Zr10In3Sb3 [P-62m], (11-22) surface / r2SCAN / surface energy σ 1.5 J/m2
GaNb₃ [P4₂/n], (120) face / PBEsol / surface energy σ 2.3 J/m2
alpha-diniobium carbide [Pnma], (001) face / r²SCAN+rVV10 / surface energy σ 3.5 J/m2
Sb₃Se₄ [R3̄m], (011̄5) face / r²SCAN+D4 / surface energy σ 0.1 J/m2
InScS₃ [C2/m], (101̄) face / r2SCAN / surface energy σ 0.5 J/m2
Hf₄C₂N [C2/m], (001) face / r2SCAN / surface energy σ 2.1 J/m2
ordered Ga₀.₅Al₀.₅Bi [I4̄2d], (211) face / r²SCAN+rVV10 / surface energy σ 0.6 J/m2
MgSc₂O [P6₃/mmc], (0001) face / r2SCAN / surface energy σ 1.2 J/m2
Ni₂₁Ti₂B₆ [Fm3̄m], (111) face / r2SCAN / surface energy σ 2.5 J/m2
La₃Si [P4₂/n], (210) face / PBEsol / surface energy σ 0.9 J/m2
Ir₃MgSc₂ [Cmmm], (110) face / r2SCAN / surface energy σ 2.2 J/m2
dimorphite (tetraarsenic trisulfide), (110) face / r²SCAN+rVV10 / surface energy σ 0.2 J/m2
β-brass (ZnCu) [Pm3̄m], (211) face / r²SCAN+rVV10 / surface energy σ 1.7 J/m2
Ga₃Zr₂ [Fdd2], (311) face / PBEsol / surface energy σ 1.9 J/m2
potassium zirconate [Pnma], (010) face / r²SCAN+rVV10 / surface energy σ 0.6 J/m2
HgTi₁₁B₂₄ [R3̄m], (011̄1) face / r2SCAN / surface energy σ 2.7 J/m2
AgP3Se6 [C2], (001) surface / r²SCAN+D4 / surface energy σ 0.1 J/m2
Ga₃Zr [Pm3̄m], (111) face / r²SCAN+rVV10 / surface energy σ 0.9 J/m2
MoHf₇O₁₆ [P1], (110) face / r2SCAN / surface energy σ 1.4 J/m2
SnHgCu₂Te₄ [I4̄2m], (102) face / r2SCAN / surface energy σ 0.3 J/m2
CuSbP2Te6 [R-3], (0001) surface / r²SCAN+rVV10 / surface energy σ 0.1 J/m2
Mo₅Ta₇ [P4/mmm], (110) face / r2SCAN / surface energy σ 2.8 J/m2
LaNiB3O7 [Cmme], (221) surface / r²SCAN+U+rVV10 / surface energy σ 1.3 J/m2
rock-salt lead telluride [Fm3̄m], (100) face / r2SCAN / surface energy σ 0.2 J/m2
Ga₇CuPr₂ [P4mm], (100) face / r2SCAN / surface energy σ 0.9 J/m2
RhAl₁₅Y₁₆O₄₈ [P1̄], (011̄) face / r2SCAN / surface energy σ 1.7 J/m2
BeV₂₀Si₄C₇ [Cmm2], (010) face / r2SCAN / surface energy σ 3.1 J/m2
Ce3Zr5O16 [C222], (130) surface / r2SCAN / surface energy σ 1.3 J/m2
ordered Sr₀.₁₂₅Ca₀.₈₇₅ZnO₂ [Cm], (112̄) face / r2SCAN / surface energy σ 1.1 J/m2
MnGe₂Se₄ [C2/m], (100) face / r²SCAN+rVV10 / surface energy σ 0.1 J/m2
strontium metaphosphate [P2₁/c], (001) face / r2SCAN / surface energy σ 0.6 J/m2
VTiCu₆Se₈ [F4̄3m], (311) face / r2SCAN / surface energy σ 0.5 J/m2